Calculations on hydrogen-occupied oxygen vacancy (one H) in a-In-Ga-Zn-O, metal atomic ratio In:Ga:Zn = 2:1:1 with r²SCAN (remark: a learned potential made the glass; not checked against measurements; the RPA puts such levels lower in energy; some of its traps are shallow in r2SCAN, and may ionise in a larger cell) yield a std. dev. of the charge-state transition level ε(+1/-1) over sites of 0.26 eV and a standard deviation of the (+1/-1) charge transition level over sites, after any downhill hop in each charge state of 0.22 eV. Calculations on an O vacancy holding one H in amorphous In2O3 with r²SCAN (remark: a learned potential made the glass; not checked against measurements; the RPA puts such levels lower in energy; only 7 of 21 sites gave a value; leaves out sites that trap nothing; some of its traps are shallow in r2SCAN, and may ionise in a larger cell) yield a std. dev. of the charge-state transition level ε(+1/-1) over sites of 0.12 eV and a standard deviation of the (+1/-1) charge transition level over sites, after any downhill hop in each charge state of 0.20 eV. Calculations on an O vacancy holding two H in amorphous InGaZnO4 of low density (4.75 g/cm³) with r²SCAN (remark: a learned potential made the glass; not checked against measurements; the RPA puts such levels lower in energy) yield a std. dev. of the charge-state transition level ε(+2/0) over sites of 0.25 eV and a standard deviation of the (+2/0) charge transition level over sites, after any downhill hop in each charge state of 0.20 eV. Calculations on H_i defect in amorphous In-Ga oxide, cation ratio In:Ga = 1:5 with HSE06 (remark: a learned potential made the glass; not checked against measurements; the RPA puts such levels lower in energy) yield a site-to-site spread (1σ) in the (+1/-1) defect level with only the hydride included in charge state -1 of 0.19 eV. Calculations on H interstitial in amorphous In-Ga-Zn-O (In:Ga:Zn = 3:2:1) with DD-PBE0 (remark: a learned potential made the glass; not checked against measurements) yield a site-to-site spread (1σ) in the (+1/-1) defect level with only the hydride included in charge state -1 of 0.16 eV. With HSE06, we obtain for an O vacancy holding two H in amorphous Ga-Zn oxide (Ga:Zn = 1:1) (remark: a learned potential made the glass; not checked against measurements; the RPA puts such levels lower in energy) a std. dev. of the charge-state transition level ε(+2/0) over sites of 0.28 eV and a standard deviation of the (+2/0) charge transition level over sites, after any downhill hop in each charge state of 0.19 eV. With DD-PBE0, we obtain for hydrogen-occupied oxygen vacancy (one H) in a-In-Ga-Zn-O, metal atomic ratio In:Ga:Zn = 1:3:2 (remark: a learned potential made the glass; not checked against measurements; some of its traps are shallow in r2SCAN, and may ionise in a larger cell) a std. dev. of the charge-state transition level ε(+1/-1) over sites of 0.34 eV and a standard deviation of the (+1/-1) charge transition level over sites, after any downhill hop in each charge state of 0.29 eV. With HSE06, we obtain for a-InGaZnO (In:Ga:Zn = 2:1:2) with one O atom replaced by F (remark: a learned potential made the glass; not checked against measurements; some sites trap no further electrons; some of its traps are shallow in r2SCAN, and may ionise in a larger cell) a std. dev. of the charge-state transition level ε(+1/-1) over sites of 0.29 eV. Calculations on H interstitial in amorphous In-Ga-Zn-O (In:Ga:Zn = 1:2:1) with HSE06 (remark: a learned potential made the glass; not checked against measurements; the RPA puts such levels lower in energy) yield a site-to-site spread (1σ) in the (+1/-1) defect level with only the hydride included in charge state -1 of 0.25 eV. Calculations on a-InGaZnO (In:Ga:Zn = 4:2:3) with one O atom replaced by Cl with HSE06 (remark: a learned potential made the glass; not checked against measurements; some of its traps are shallow in r2SCAN, and may ionise in a larger cell) yield a std. dev. of the charge-state transition level ε(+1/-1) over sites of 0.24 eV. With HISS, we obtain for a substitutional nitrogen impurity (N_O) in an amorphous oxide of In and Ga in the atomic ratio 1:1 (remark: a learned potential made the glass; not checked against measurements, and a related check on crystals missed) a std. dev. of the charge-state transition level ε(+1/-1) over sites of 0.39 eV and a standard deviation across defect sites of the +1/-1 thermodynamic transition level measured from the valence band edge of 0.41 eV. Calculations on Cl on O's site in amorphous In-Ga-Zn oxide (In:Ga:Zn = 1:1:4) with DD-PBE0 (remark: a learned potential made the glass; not checked against measurements; some of its traps are shallow in r2SCAN, and may ionise in a larger cell) yield a std. dev. of the charge-state transition level ε(+1/-1) over sites of 0.26 eV. With HISS, we obtain for missing oxygen atom in amorphous In-Ga-Zn oxide with In, Ga and Zn in the atomic ratio 5:1:6 (remark: a learned potential made the glass; not checked against measurements; leaves out sites that trap nothing; some of its traps are shallow in r2SCAN, and may ionise in a larger cell) a std. dev. of the charge-state transition level ε(+2/0) over sites of 0.38 eV, a standard deviation of the (+2/0) charge transition level over sites, after any downhill hop in each charge state of 0.39 eV and a SD over sites of the +2/0 charge transition level, without a site change between charge states of 0.35 eV. Calculations on interstitial O in amorphous In-Ga-Zn oxide (In:Ga:Zn = 2:3:1) with DD-PBE0 (remark: a learned potential made the glass; not checked against measurements, and a related check on crystals missed) yield a std. dev. of the charge-state transition level ε(0/-2) over sites of 0.24 eV and a standard deviation across defect sites of the 0/-2 thermodynamic transition level measured from the valence band edge of 0.25 eV. Calculations on an O vacancy in amorphous Ga-Zn oxide (Ga:Zn = 5:1) with HSE06 (remark: a learned potential made the glass; not checked against measurements; the RPA puts such levels lower in energy) yield a std. dev. of the charge-state transition level ε(+2/0) over sites of 0.30 eV, a standard deviation of the (+2/0) charge transition level over sites, after any downhill hop in each charge state of 0.31 eV and a SD over sites of the +2/0 charge transition level, without a site change between charge states of 0.29 eV. With HSE06 (relaxed in HSE06), we obtain for H_O (one H on an O site) in amorphous Ga₂O₃ (remark: a learned potential made the glass; not checked against measurements; the RPA puts such levels lower in energy) a std. dev. of the charge-state transition level ε(+1/-1) over sites of 0.29 eV and a standard deviation of the (+1/-1) charge transition level over sites, after any downhill hop in each charge state of 0.24 eV. With HSE06, we obtain for a-InGaZnO (In:Ga:Zn = 2:1:3) with one O atom replaced by N (remark: a learned potential made the glass; not checked against measurements, and a related check on crystals missed) a std. dev. of the charge-state transition level ε(+1/-1) over sites of 0.33 eV and a standard deviation across defect sites of the +1/-1 thermodynamic transition level measured from the valence band edge of 0.30 eV. With HSE06, we obtain for an O vacancy holding one H in amorphous In-Zn oxide (In:Zn = 1:1) (remark: a learned potential made the glass; not checked against measurements; the RPA puts such levels lower in energy; leaves out sites that trap nothing; some of its traps are shallow in r2SCAN, and may ionise in a larger cell) a std. dev. of the charge-state transition level ε(+1/-1) over sites of 0.36 eV and a standard deviation of the (+1/-1) charge transition level over sites, after any downhill hop in each charge state of 0.25 eV. Calculations on interstitial O in amorphous In-Ga-Zn oxide (In:Ga:Zn = 5:1:3) with HSE06 (remark: a learned potential made the glass; not checked against measurements, and a related check on crystals missed) yield a std. dev. of the charge-state transition level ε(0/-2) over sites of 0.12 eV and a standard deviation across defect sites of the 0/-2 thermodynamic transition level measured from the valence band edge of 0.15 eV. Calculations on a substitutional fluorine impurity (F_O) in an amorphous oxide of In and Ga in the atomic ratio 1:2 with r²SCAN (remark: a learned potential made the glass; not checked against measurements; some sites trap no further electrons; some of its traps are shallow in r2SCAN, and may ionise in a larger cell) yield a std. dev. of the charge-state transition level ε(+1/-1) over sites of 0.31 eV. Calculations on N on O's site in amorphous In-Ga-Zn oxide (In:Ga:Zn = 1:1:2) with DD-PBE0 (remark: a learned potential made the glass; not checked against measurements, and a related check on crystals missed; a single hole may be bound too weakly) yield a std. dev. of the charge-state transition level ε(+1/0) over sites of 0.49 eV, a std. dev. of the charge-state transition level ε(0/-1) over sites of 0.33 eV, a standard deviation across defect sites of the +1/0 thermodynamic transition level measured from the valence band edge of 0.49 eV and a standard deviation across defect sites of the 0/-1 thermodynamic transition level measured from the valence band edge of 0.31 eV. Calculations on Cl on O's site in amorphous In-Ga-Zn oxide (In:Ga:Zn = 10:1:1) with DD-PBE0 (remark: a learned potential made the glass; not checked against measurements; some sites trap no further electrons; some of its traps are shallow in r2SCAN, and may ionise in a larger cell) yield a std. dev. of the charge-state transition level ε(+1/-1) over sites of 0.46 eV. Calculations on an O vacancy holding two H in amorphous Ga-Zn oxide (Ga:Zn = 2:1) with DD-PBE0 (remark: a learned potential made the glass; not checked against measurements) yield a std. dev. of the charge-state transition level ε(+2/0) over sites of 0.26 eV and a standard deviation of the (+2/0) charge transition level over sites, after any downhill hop in each charge state of 0.34 eV. With HSE06, we obtain for a-InGaZnO (In:Ga:Zn = 2:2:1) with one O atom replaced by Cl (remark: a learned potential made the glass; not checked against measurements; some of its traps are shallow in r2SCAN, and may ionise in a larger cell) a std. dev. of the charge-state transition level ε(+1/-1) over sites of 0.24 eV.